Simulation summary

[HSE06] SrPbLu2O6 (R3): theoretical Eg^dir = 3.75 eV
[HSE06] rhombohedral BiCaCl2 (R-3m): theoretical Eg^dir = 1.08 eV
[HSE06] tetragonal Cl2In2O5Ra3 (I4/mmm): theoretical Eg^dir = 3.38 eV
[HSE06] BiBO3 (C2): theoretical Eg^dir = 4.85 eV
[r2SCAN+U+rVV10] tetragonal Cl2KMnO (P4/mmm): theoretical Eg^dir = 0.87 eV
[r2SCAN] orthorhombic CuLi4O4Zn (Pmm2): theoretical Eg^dir = 1.54 eV
[HSE06] monoclinic B2Be2O5 (C2/c): theoretical Eg^dir = 7.70 eV
[HSE06] KBF4 (P-43m): theoretical Eg^dir = 9.68 eV, density = 2.13 g/cm³, decomposition energy ΔEd (compound minus competing phases) = 46 meV per atom; vs observed: KBF4 (Pnma): density 2.505 g/cm³ (293 K)